{"formula": "GeSiCSn", "sg": "#8", "case": "In at the Ge position (In_Ge) (site 1 of 3), on 1 of 6 sublattice sites", "xc": "r2SCAN meta-GGA", "average DOS within approximately ±0.4 eV of the Fermi level [states/eV per atom]": 0.101}
{"formula": "Mn2CoNi9", "sg": "#123", "xc": "r2SCAN meta-GGA", "average DOS within approximately ±0.4 eV of the Fermi level [states/eV per atom]": 0.724, "degree of spin polarisation around E_F [%]": -56.62, "largest atomic spin magnetic moment [μB]": 3.645}
{"formula": "orthorhombic copper germanium selenide", "sg": "#44", "case": "Si at the Se position (Si_Se) (next to 2 Cu and 2 Ge), on 1 of 15 sublattice sites", "xc": "HSE06 hybrid DFT", "average DOS within approximately ±0.4 eV of the Fermi level [states/eV per atom]": 0.150}
{"formula": "NbS", "sg": "P3m1", "case": "Ba substituting for Nb, 1 in 18", "xc": "HSE06 hybrid DFT", "average DOS within approximately ±0.4 eV of the Fermi level [states/eV per atom]": 0.511}
{"formula": "HfTa2NbC4", "sg": "#25", "case": "neutral Nb vacancy (V_Nb), simulation box of 32 atoms", "xc": "SOGGA", "remark": "doubtful", "average DOS within approximately ±0.4 eV of the Fermi level [states/eV per atom]": 0.272}
{"formula": "Au2Ag7Sn3", "sg": "#38", "case": "Ga at the Sn position (Ga_Sn) (next to 6 Ag and 6 Sn), on 1 of 9 sublattice sites", "xc": "r2SCAN meta-GGA", "average DOS within approximately ±0.4 eV of the Fermi level [states/eV per atom]": 0.287}
{"formula": "Pt3TeSSe4", "sg": "P3m1", "case": "Fe substituting for Te, 1 in 4", "xc": "rVV10", "average DOS within approximately ±0.4 eV of the Fermi level [states/eV per atom]": 0.339, "degree of spin polarisation around E_F [%]": -2.98, "cell spin magnetic moment [μB]": 2.934, "largest atomic spin magnetic moment [μB]": 3.034}
{"formula": "γ-Nb4N3", "sg": "#139", "case": "Ce at the Nb position (Ce_Nb) (4-fold site), 25% Ce doping", "xc": "PBEsol+SOC", "average DOS within approximately ±0.4 eV of the Fermi level [states/eV per atom]": 0.888}
{"formula": "Sc4Pd2AuAg", "sg": "#166", "xc": "TM", "average DOS within approximately ±0.4 eV of the Fermi level [states/eV per atom]": 0.812}
{"formula": "Ti7Sn4", "sg": "C2/m", "case": "Bi substituting for Sn (10-fold site), 1 in 12", "xc": "DFT (PBEsol)", "average DOS within approximately ±0.4 eV of the Fermi level [states/eV per atom]": 1.025}
{"formula": "Zr3AlN", "sg": "#63", "case": "Hf at the Zr position (Hf_Zr) (14-fold site), on 1 of 18 sublattice sites", "xc": "HSE06 hybrid DFT", "average DOS within approximately ±0.4 eV of the Fermi level [states/eV per atom]": 0.418}
{"formula": "SrPdSb", "sg": "#194", "case": "neutral interstitial B atom (B_i), simulation box of 24 atoms", "xc": "LAK", "remark": "doubtful", "average DOS within approximately ±0.4 eV of the Fermi level [states/eV per atom]": 0.294}
{"formula": "CuAl11", "sg": "C2/m", "xc": "N12", "average DOS within approximately ±0.4 eV of the Fermi level [states/eV per atom]": 0.384}
{"formula": "Co3Ni", "sg": "#187", "xc": "AM05", "average DOS within approximately ±0.4 eV of the Fermi level [states/eV per atom]": 1.073, "degree of spin polarisation around E_F [%]": -50.30, "largest atomic spin magnetic moment [μB]": 1.557}
{"formula": "Y2ScGa2", "sg": "#127", "xc": "DFT (PBEsol)", "average DOS within approximately ±0.4 eV of the Fermi level [states/eV per atom]": 1.032}
{"formula": "CaW2B6", "sg": "#71", "case": "neutral interstitial N atom (N_i), simulation box of 27 atoms", "xc": "rMS-RPBEl", "average DOS within approximately ±0.4 eV of the Fermi level [states/eV per atom]": 0.261}